PBEsol predicts that BaRhIrSn2 (I-4m2) has a bulk modulus of 78 GPa.
PBEsol gives CaZn2Al (R-3m) a bulk modulus of 51 GPa.
PBEsol gives TaNb$_3$C$_2$N$_2$ (P$\bar{6}$m2) a bulk modulus of 330 GPa.
PBEsol predicts that LiZn2GaSe4 (I-42m) has a bulk modulus of 52 GPa.
PBEsol predicts that InAlTe$_3$ (Cc) has a bulk modulus of 23 GPa.
HSEsol predicts that TiMnRhGe (F$\bar{4}$3m) has a bulk modulus of 244 GPa.
PBEsol gives AgLaY (Cmcm) a bulk modulus of 46 GPa.
SevenNet-0 (machine-learned potential) predicts that ZrNb2Si2C5 (P3m1) (remark: doubtful: the cell is unstable against strain in DFT) has a bulk modulus of 200 GPa.
PBEsol predicts that CsCaBrCl$_2$ (P4/mbm) has a bulk modulus of 24 GPa.
HSE06 predicts that CaIrN (P42/mmc) (remark: doubtful: it relaxed to a cell whose proportions differ from the given one's by over 8%) has a bulk modulus of 127 GPa.
PBEsol gives Ti2CuAl3 (Cmmm) a bulk modulus of 123 GPa.
PBEsol predicts that TaRh$_5$ (Cmmm) has a bulk modulus of 287 GPa.
SevenNet-l3i5 (machine-learned potential) gives InNiVBr$_6$ (P312) (remark: not the ground state; doubtful: it relaxed to a cell whose proportions differ from the given one's by over 8%) a bulk modulus of 17 GPa.
PET-OMat-S+D3(BJ) (machine-learned potential) predicts that Hg4SSeTe2 (I-42m) has a bulk modulus of 44 GPa.
MACE-MPA-0 (machine-learned potential) gives V$_4$FeCo$_5$Al$_2$ (I4/mmm) (remark: doubtful: it relaxed to a cell whose proportions differ from the given one's by over 8%) a bulk modulus of 190 GPa.
HSE06 predicts that Nb$_4$CN (P$\bar{3}$m1) has a bulk modulus of 256 GPa.